Simulation summary

crystal; symmetry; case; method; result
TiSn₃Se₈; P2/m, #10; (100) plane strained biaxially by +2.25%, remaining dimensions unchanged; r2SCAN+D3(BJ); "mean distance to the nearest neighbour 2.660 Å; shortest distance from Sn to its first shell of neighbours 2.711 Å; longest distance from Sn to its first shell of neighbours 2.738 Å"
BC₂P; P222₁, #17; -3.6% strain along [100], no Poisson relaxation; GGA-PBE; "mean distance to the nearest neighbour 1.690 Å; shortest distance from C to its first shell of neighbours 1.637 Å; longest distance from C to its first shell of neighbours 1.823 Å"
VTiCN; R3m, #160; +2% strain along [1-100], no Poisson relaxation; GGA-PBEsol; "mean distance to the nearest neighbour 2.079 Å; shortest distance from Ti to its first shell of neighbours 2.107 Å; longest distance from Ti to its first shell of neighbours 2.140 Å"
WN; P63mc; +2.4% biaxial strain in the (10-10) plane, other dimensions held; GGA-PBEsol; "mean distance to the nearest neighbour 2.046 Å; shortest distance from N to its first shell of neighbours 2.046 Å; longest distance from N to its first shell of neighbours 2.099 Å"